According to LDA, the Al₄Mo (100) surface (I4/m) (6.5 Å thick film) has a work function of 4.72 eV.
At the BEEF-vdW level, the NiTaSi (101̄0) surface (P6̄2m) (21.2 Å thick film) shows a work function of 4.14 eV.
According to r²SCAN, the (110) surface of Ag4Zn5Al (P4/mmm) (7.9 Å film) has a work function of 4.34 eV.
According to HISS, the (10-10) surface of BaAu5 (P6/mmm) (16.0 Å film) has a work function of 4.30 eV.
At the HSE06 level, the Sn₂Pd₃Au₂ (001) surface (C2/m) (6.5 Å thick film) shows a work function of 4.43 eV.
At the vdW-DF2 level, the SnPtLu (101̄0) surface (P6̄2m) (12.8 Å thick film) shows a work function of 4.00 eV.
At the PBEsol level, the (100) surface of Y2ScRh3 (Cmmm) (9.4 Å film) shows a work function of 3.76 eV.
According to HSE06, the Ni₄CaSi₆ (001) surface (I4̄2m) (4.2 Å thick film) has a work function of 4.84 eV.
According to vdW-DF3-opt2, the Sn₄Ni₃Pt₂ (112̄0) surface (P3m1) (8.3 Å thick film) has a work function of 4.79 eV.
At the r²SCAN level, the RhScGe (010) surface (Pnma) (8.2 Å thick film) shows a work function of 4.08 eV.
According to r²SCAN, the Ni₆TiGe₆ (101̄1) surface (P6/mmm) (7.5 Å thick film) has a work function of 4.78 eV.
At the r2SCAN+SOC level, the (110) surface of V3PdCu (I4mm) (4.2 Å film) shows a work function of 4.47 eV.
At the PBEsol level, the In₂Cu₃ (0001) surface (P3̄m1) (21.5 Å thick film) shows a work function of 4.07 eV.
At the r2SCAN+SOC level, the GaY₂Te (001) surface (Cmcm) (6.2 Å thick film) shows a work function of 2.99 eV.
At the MS0 level, the PtRh₂Ir (112̄0) surface (R3̄m) (4.1 Å thick film) shows a work function of 4.70 eV.
According to HSE06, the Pt₅Fe (101) surface (P4/mmm) (8.0 Å thick film) (remark: doubtful) has a work function of 5.13 eV.
At the r2SCAN+SOC level, the (11-20) surface of La3As2S (P-3m1) (12.8 Å film) shows a work function of 2.73 eV.
At the r²SCAN level, a (110)-oriented film of Pt₄MoW (~8 Å thick) shows a work function of 5.04 eV.
According to HSE06, the Pt₂TaSi₃ (110) surface (Pmc2₁) (10.0 Å thick film) has a work function of 4.86 eV.
According to r²SCAN, the Sn₄AuNi (101) surface (P4/mmm) (14.9 Å thick film) has a work function of 4.31 eV.
According to HISS, the (100) surface of NbNiAs (Pnma) (6.2 Å film) has a work function of 4.98 eV.
According to HSE06, the Zn₂Pt₂La (100) surface (I4/mmm) (8.0 Å thick film) has a work function of 3.71 eV.
At the PBEsol level, the Ga₂ZnSr₂ (010) surface (C2/m) (9.4 Å thick film) shows a work function of 3.16 eV.
At the r²SCAN level, the Ni₂RhFe (100) surface (I4/mmm) (3.6 Å thick film) shows a work function of 4.70 eV.